zincblende silicon carbide by GGA-PBE (remark: doubtful) -> highest zone-centre vibration of the computed cell 806.2 cm⁻¹
ZrSnSe4, 2D form by DFT-LDA -> formation energy -0.72 eV per atom
AuGa, (001) film, about 10 Å thick by GGA-PBE -> lattice constant a 3.716 Å, lattice constant b 6.179 Å, mean distance to the nearest neighbour 2.659 Å, height between the outermost atoms 8.648 Å
B1 silver chloride (001) surface, film thickness 11.1 Å by r²SCAN -> electron affinity 4.13 eV [experimental value: AgCl (Fm-3m): electron affinity 3 eV]